Task: estimate the the Bethe-Salpeter equation (on r2SCAN's bands, from G0W0's gap) result for Ba4Bi2ScTaO12 (P2/m, no. 10) (gap: G0W0).
Answer: computed excitation energy of the lowest bright exciton (using the G0W0 quasiparticle gap) 1.80 eV

Task: estimate the the Bethe-Salpeter equation (on r2SCAN's bands, from G0W0's gap) result for the lithium bismuth oxide LiBiO2 (P2_1/c, no. 14) (gap: G0W0).
Answer: computed excitation energy of the lowest bright exciton (using the G0W0 quasiparticle gap) 3.60 eV